Computed values

Compound, Space group, System, measured, Method, Remark, Calculated bandgap energy [eV]
orthorhombic Ag2SbS3, #44, -, -, HSE06, doubtful: the cell's symmetry or starting geometry may have kept it from a lower structure, 0.00
orthorhombic Mg8PdAu2, #71, "(001) facet, 18.7-Å-thick slab", -, HSE06, -, 0.00
CaSiN2, I-42d, -, "CaSiN2 (orthorhombic, Pbca): optical gap 4.16 eV (powder, diffuse reflection spectrum)", r2SCAN, -, 4.50
monoclinic Ag2HgGeO2Te2, #5, -, -, HSE06, -, 0.60
InGa3N2Sb2, Cm, "(010) surface, 9.5 Å film", -, HSE06, -, 0.99
orthorhombic Tl2Pd3Se4, #69, "(110) facet, 10.8-Å-thick slab", -, PBEsol, -, 0.00
W2Al, -, "(11-20)-oriented film, film thickness ~13 Å, {110}-oriented with respect to the parent cubic axes", -, PBEsol, -, 0.00
YB4, P4/mbm, "(101) surface, 6.9 Å film", "bulk YB4 (tetragonal, P4/mbm): band gap 0 eV (a metal, no gap)", PBEsol, -, 0.00